GGA-PBEsol run on Ta2W2MoN5 (space group P3m1), +0.8% biaxial strain in the (0001) plane finished: energy relative to the unstrained cell = 2.701 meV/atom, mean in-plane stress, positive in tension = 5.615 GPa
PET-OMAD-S (machine-learned potential) run on Ti2CN (space group R-3m), +2% biaxial strain in the (0001) plane finished: energy relative to the unstrained cell = 11.99 meV/atom, mean in-plane stress, positive in tension = 9.643 GPa